DFT results

monoclinic ZrO2 (P21/c), Ni on Zr's site, charge +1, spin 1/2, about C1 symmetry, nucleus: Zr with 7 O at 2.04 to 2.42 Å, 2.42 Å from the atom with the most spin by PBEsol on HSE06 geometries (remark: hardly checked against measurements for such a metal; a lower, rearranged state exists; the isotropic part is numerically unsure by about 3 MHz; the isotropic part lacks core polarization) -> isotropic component of the ⁹¹Zr hyperfine tensor 5.84 MHz